Calculations on CaSrSi (110) (space group F-43m, cubic) (12.9 Å thick) with PBEsol+D3(BJ) (remark: doubtful: it includes the strain energy of another functional's geometry) yield a surface energy of 0.86 J/m².
With r²SCAN, we obtain for GaInCuAgTe4 (space group I-4, tetragonal) a calculated widest gap near the Fermi level of 0.540 eV and a calculated gap between filled and empty levels of 0.540 eV.